Calculated properties

Task: estimate the r2SCAN result for SrAg2GeSe2S2 (space group C2, No. 5).
Answer: strongest IR peak position 380 cm⁻¹, maximum IR mode intensity 289 km/mol, total infrared absorption intensity 1655 km/mol and max. polar LO freq. 398 cm⁻¹

Q: What does r2SCAN give for M'-type ErTaO4?
A: The strongest IR peak position is 660 cm⁻¹, the maximum IR mode intensity is 1069 km/mol, the total infrared absorption intensity is 5745 km/mol and the max. polar LO freq. is 833 cm⁻¹.

Q: What does r2SCAN give for Ba(IO3)2 (space group C2/c)?
A: The strongest IR peak position is 727 cm⁻¹, the maximum IR mode intensity is 1155 km/mol, the total infrared absorption intensity is 4238 km/mol and the max. polar LO freq. is 822 cm⁻¹.

Q: What does r2SCAN give for Ba3WO6 (space group C2/m)?
A: The strongest IR peak position is 308 cm⁻¹, the maximum IR mode intensity is 1805 km/mol, the total infrared absorption intensity is 11282 km/mol and the max. polar LO freq. is 674 cm⁻¹.

Task: estimate the r2SCAN result for Pb2OF2 (space group P42/nmc, No. 137).
Answer: strongest IR peak position 253 cm⁻¹, maximum IR mode intensity 607 km/mol, total infrared absorption intensity 2351 km/mol and max. polar LO freq. 494 cm⁻¹

Q: What does r2SCAN give for YCrO4F (space group C2/m, No. 12)?
A: The strongest IR peak position is 837 cm⁻¹, the maximum IR mode intensity is 1329 km/mol, the total infrared absorption intensity is 4979 km/mol and the max. polar LO freq. is 1080 cm⁻¹.

Task: estimate the r2SCAN result for SrCaCr2O8 (space group I-4m2, No. 119).
Answer: strongest IR peak position 901 cm⁻¹, maximum IR mode intensity 3383 km/mol, total infrared absorption intensity 7031 km/mol and max. polar LO freq. 1022 cm⁻¹

Q: What does r2SCAN and PBEsol give for GdS2 (space group P21/c, No. 14)?
A: The strongest IR peak position is 201 cm⁻¹, the maximum IR mode intensity is 326 km/mol, the total infrared absorption intensity is 1247 km/mol and the max. polar LO freq. is 302 cm⁻¹.

Q: What does r2SCAN give for CaAl2Ge2O8 (space group P-3, No. 147)?
A: The strongest IR peak position is 766 cm⁻¹, the maximum IR mode intensity is 2619 km/mol, the total infrared absorption intensity is 7901 km/mol and the max. polar LO freq. is 1152 cm⁻¹.

Q: What does r2SCAN+rVV10 and r2SCAN give for Au3NbTe4 (space group P-43m, No. 215)?
A: The strongest IR peak position is 225 cm⁻¹, the maximum IR mode intensity is 48.6 km/mol, the total infrared absorption intensity is 129 km/mol and the max. polar LO freq. is 226 cm⁻¹.

Task: estimate the r2SCAN result for Y2S3 (space group Pnma, No. 62).
Answer: strongest IR peak position 216 cm⁻¹, maximum IR mode intensity 703 km/mol, total infrared absorption intensity 2844 km/mol and max. polar LO freq. 342 cm⁻¹

Q: What does PBEsol+U give for Gd2MoO6 (space group C2/c)?
A: The strongest IR peak position is 690 cm⁻¹, the maximum IR mode intensity is 1313 km/mol, the total infrared absorption intensity is 9054 km/mol and the max. polar LO freq. is 857 cm⁻¹.

Q: What does r2SCAN give for rhombohedral KIO3?
A: The strongest IR peak position is 709 cm⁻¹, the maximum IR mode intensity is 1819 km/mol, the total infrared absorption intensity is 2572 km/mol and the max. polar LO freq. is 807 cm⁻¹.

Q: What does r2SCAN give for GeAs4S8 (space group F-43m)?
A: The strongest IR peak position is 364 cm⁻¹, the maximum IR mode intensity is 2290 km/mol, the total infrared absorption intensity is 8201 km/mol and the max. polar LO freq. is 388 cm⁻¹.

Task: estimate the r2SCAN+rVV10 and r2SCAN result for BiAlBr6 (space group P-1).
Answer: strongest IR peak position 378 cm⁻¹, maximum IR mode intensity 352 km/mol, total infrared absorption intensity 1371 km/mol and max. polar LO freq. 442 cm⁻¹

Q: What does r2SCAN give for Sr2ZnSi2O7 (space group P-421m)?
A: The strongest IR peak position is 900 cm⁻¹, the maximum IR mode intensity is 1481 km/mol, the total infrared absorption intensity is 6827 km/mol and the max. polar LO freq. is 1072 cm⁻¹.

Q: What does r2SCAN and HSE06 give for FeMo2S4 (space group C2/c, No. 15)?
A: The strongest IR peak position is 173 cm⁻¹, the maximum IR mode intensity is 245 km/mol, the total infrared absorption intensity is 976 km/mol and the max. polar LO freq. is 447 cm⁻¹.

Task: estimate the r2SCAN+rVV10 and r2SCAN result for chalcopyrite MgSnAs2.
Answer: strongest IR peak position 288 cm⁻¹, maximum IR mode intensity 360 km/mol, total infrared absorption intensity 961 km/mol and max. polar LO freq. 309 cm⁻¹

Q: What does r2SCAN give for Cs2SrP2O7 (space group C2/c, No. 15)?
A: The strongest IR peak position is 1096 cm⁻¹, the maximum IR mode intensity is 1493 km/mol, the total infrared absorption intensity is 6882 km/mol and the max. polar LO freq. is 1185 cm⁻¹.

Q: What does r2SCAN+rVV10 and r2SCAN give for BaCaMgP2 (space group Cmc21)?
A: The strongest IR peak position is 228 cm⁻¹, the maximum IR mode intensity is 571 km/mol, the total infrared absorption intensity is 2782 km/mol and the max. polar LO freq. is 377 cm⁻¹.

Q: What does r2SCAN give for huntite-type TmAl3(BO3)4?
A: The strongest IR peak position is 1272 cm⁻¹, the maximum IR mode intensity is 5575 km/mol, the total infrared absorption intensity is 17676 km/mol and the max. polar LO freq. is 1467 cm⁻¹.

Q: What does r2SCAN give for chalcopyrite MgSiAs2 (space group I-42d, No. 122)?
A: The strongest IR peak position is 392 cm⁻¹, the maximum IR mode intensity is 449 km/mol, the total infrared absorption intensity is 1270 km/mol and the max. polar LO freq. is 415 cm⁻¹.

Task: estimate the r2SCAN+U and HSE06 result for MnSb3(PO4)6 (space group P1, No. 1).
Answer: strongest IR peak position 1017 cm⁻¹, maximum IR mode intensity 3104 km/mol, total infrared absorption intensity 30980 km/mol and max. polar LO freq. 1282 cm⁻¹

Task: estimate the r2SCAN+rVV10 and r2SCAN result for monoclinic SiAs (space group C2/m).
Answer: strongest IR peak position 370 cm⁻¹, maximum IR mode intensity 80.8 km/mol, total infrared absorption intensity 196 km/mol and max. polar LO freq. 509 cm⁻¹

Q: What does r2SCAN give for AgIr(SO4)2 (space group C2/m, No. 12)?
A: The strongest IR peak position is 914 cm⁻¹, the maximum IR mode intensity is 3517 km/mol, the total infrared absorption intensity is 8825 km/mol and the max. polar LO freq. is 1279 cm⁻¹.

Task: estimate the r2SCAN+rVV10 and r2SCAN result for MgHgSe2 (space group P3m1).
Answer: strongest IR peak position 276 cm⁻¹, maximum IR mode intensity 351 km/mol, total infrared absorption intensity 974 km/mol and max. polar LO freq. 308 cm⁻¹

Q: What does r2SCAN give for Lu(SeO3)Cl (space group Pnma)?
A: The strongest IR peak position is 655 cm⁻¹, the maximum IR mode intensity is 979 km/mol, the total infrared absorption intensity is 3408 km/mol and the max. polar LO freq. is 908 cm⁻¹.

Q: What does r2SCAN give for TmVO4 (space group I41/amd, No. 141)?
A: The strongest IR peak position is 800 cm⁻¹, the maximum IR mode intensity is 2808 km/mol, the total infrared absorption intensity is 5513 km/mol and the max. polar LO freq. is 976 cm⁻¹.

Q: What does r2SCAN+U and HSE06 give for Mn2CrO4 (space group C2/c)?
A: The strongest IR peak position is 478 cm⁻¹, the maximum IR mode intensity is 838 km/mol, the total infrared absorption intensity is 4549 km/mol and the max. polar LO freq. is 715 cm⁻¹.

Q: What does r2SCAN+U and HSE06 give for CrSbO5 (space group C2/c, No. 15)?
A: The strongest IR peak position is 804 cm⁻¹, the maximum IR mode intensity is 1766 km/mol, the total infrared absorption intensity is 7519 km/mol and the max. polar LO freq. is 973 cm⁻¹.

Q: What does r2SCAN and HSE06 give for GdY3O6 (space group C2, No. 5)?
A: The strongest IR peak position is 354 cm⁻¹, the maximum IR mode intensity is 1077 km/mol, the total infrared absorption intensity is 8382 km/mol and the max. polar LO freq. is 624 cm⁻¹.

Q: What does r2SCAN give for NaTi2(PO4)3 (space group R-3c)?
A: The strongest IR peak position is 993 cm⁻¹, the maximum IR mode intensity is 6293 km/mol, the total infrared absorption intensity is 28141 km/mol and the max. polar LO freq. is 1247 cm⁻¹.